With CCSD(T)//PBE0-D3(BJ), we obtain for the gas-phase reaction La(OAc)3 → La(OAc)2 + OAc (remark: not checked against measurements; the program warned about an electronic state) a bond dissociation enthalpy at 298 K of 584.6 kJ/mol. Calculations on the gas-phase reaction Hf(NMe2)3(O2CH) → Hf(NMe2)3 + O2CH with CCSD(T)//PBE0-D3(BJ) (remark: not checked against measurements; a large T1 diagnostic; the program warned about an electronic state) yield a bond dissociation enthalpy at 298 K of 580.7 kJ/mol.